Calculated properties

Within GGA-PBEsol, polar orthorhombic (Pca21) ZrO2 with Ti on 12.5% of the cation sites (clamped to the polar phase's (111) plane at +2% biaxial strain, in its own lowest orientation, one quasi-random Zr28Ti4O64 cell) (remark: not checked against measurements; the best-oriented polar phase is strongly distorted) is found to have a pseudocubic short-axis length of 5.038 Å, an intermediate-length cell edge in the pseudocubic setting of 5.069 Å and a longest pseudocubic lattice parameter of 5.316 Å.